Calculated properties

[r2SCAN meta-GGA] rhombohedral Cr₇Nb₆ (#166): spontaneous magnetization = 0.016 T, spin polarization at the Fermi level = 2 %
[r2SCAN meta-GGA] Sc4ZrNi (P4/mmm): shear modulus G = 30.6 GPa, Young's modulus = 79.9 GPa, Poisson's ratio = 0.31, density = 4.20 g/cm^3, bulk modulus = 68.2 GPa, universal anisotropy = 1.2